1. pristine RuAl (110) facet, surface Al atom (bonded to 6 Ru and 4 Al, and to Cl of the adsorbate; level with the adsorbate-free surface's top heavy atom) beside reacted SiH3Cl (split into SiH (on Ru), 2 × H (on Ru) and Cl (on Al and Ru)), at a coverage of 1.00/nm²: r2SCAN+rVV10 (remark: other products may be lower) shortest bond length Al-Ru 2.54 Å, longest bond length Al-Ru 2.66 Å, shortest bond length Al-Al 2.91 Å, longest bond length Al-Al 3.00 Å, bond length Al-Cl (to the adsorbate) 2.43 Å